Computed values

Cu4Ge4Lu3 [#71] / r2SCAN meta-GGA / elastic shear modulus 75.7 GPa / Young modulus 186 GPa / ν 0.23 / ρ_calc 9.70 g/cm³ / K 113 GPa / elastic anisotropy (universal index) 0.10
SrMg2InGa [I4mm] / r2SCAN meta-GGA / elastic shear modulus 25.0 GPa / Young modulus 62.5 GPa / ν 0.25 / ρ_calc 4.09 g/cm³ / K 41.4 GPa / elastic anisotropy (universal index) 0.31
Sr3Rh4Zn2 [C2/m] / r2SCAN meta-GGA / elastic shear modulus 28.8 GPa / Young modulus 76.5 GPa / ν 0.33 / ρ_calc 6.71 g/cm³ / K 72.6 GPa / elastic anisotropy (universal index) 1.1
HoNiP [#194] / r2SCAN meta-GGA / elastic shear modulus 69.6 GPa / Young modulus 178 GPa / ν 0.28 / ρ_calc 8.54 g/cm³ / K 132 GPa / elastic anisotropy (universal index) 0.24